Formula; System; Method; Remark; Thermochemical threshold energy at 0 K [eV]
gas-phase dissociative ionization e⁻ + Se(OH)(OEt) → Se(OH)⁺ + OEt + 2 e⁻; -; CCSD(T)//ωB97X-D3(BJ); "not checked against measurements; a structure keeps a stray imaginary mode"; 11.66
F⁺ fragment ion production via e⁻ + MoF2Cl → MoFCl + F⁺ + 2e⁻ in the gas phase; -; ωB97M-V//ωB97X-D3(BJ); not checked against measurements; 22.76
gas-phase dissociative ionization e⁻ + InEtCl → InEt⁺ + Cl + 2 e⁻; -; PBE0-D3(BJ)//ωB97X-D3(BJ); not checked against measurements; 9.80
reaction Co(CO)(NO)(PH3)(g) + e⁻ → Co(CO)(PH3)(g) + NO⁺(g) + 2e⁻; -; r2SCAN-D4//ωB97X-D3(BJ); "not checked against measurements; the double hybrid and the other functionals disagree"; 12.10
electron-attachment-induced OH loss from gas-phase SnH2(OH) giving SnH2⁻; -; CCSD(T)//ωB97X-D3(BJ); not checked against measurements; 1.56
the gas-phase dissociative ionization e⁻ + Bi(OMe) → Bi + OCH3⁺ (rearranged) + 2 e⁻; -; B2GP-PLYP-D3(BJ)//ωB97X-D3(BJ); not checked against measurements; 9.41
gas-phase dissociative electron attachment e⁻ + Ru(allyl)2 → Ru(allyl)⁻ + allyl; -; CCSD(T)//ωB97X-D3(BJ); "not checked against measurements; a ground state's spin is unsure; lacks the spin-orbit correction"; 2.92
gas-phase electron-impact dissociative ionization e + CO(OH)2 → C(OH)2⁺ + O + 2e; parent molecule: carbonic acid; PBE0-D3(BJ)//ωB97X-D3(BJ); -; 15.59